Calculations on the gas-phase dissociative electron attachment e⁻ + AlMe(AsH3) → Al(AsH3) + CH3⁻ with r2SCAN-D4//ωB97X-D3(BJ) (remark: not checked against measurements) yield a reaction threshold energy from thermochemistry at 0 K of 2.71 eV.
With r2SCAN-D4//ωB97X-D3(BJ), we obtain for the gas-phase dissociative ionization e⁻ + Zr(NHMe)4 → Zr(NHMe)3⁺ + NHMe + 2 e⁻ (remark: not checked against measurements) a reaction threshold energy from thermochemistry at 0 K of 9.02 eV.